Within MACE-MPA-0 (machine-learned potential), LaScB₆C₆ (R3m, #160) is found to have a mean atomic volume of 9.6 Å³/atom.